First-principles data

We ran a dielectric-dependent hybrid + spin-orbit coupling on a β-(Al<sub>x</sub>Ga<sub>1−x</sub>)<sub>2</sub>O<sub>3</sub> (x = 0.125)/β-AlGaO<sub>3</sub> heterostructure on a (001) β-Ga<sub>2</sub>O<sub>3</sub> substrate and found that its electron barrier from the first layer into the second is 0.720 eV, its calculated first layer's gap is 5.23 eV and its calculated second layer's gap is 6.04 eV.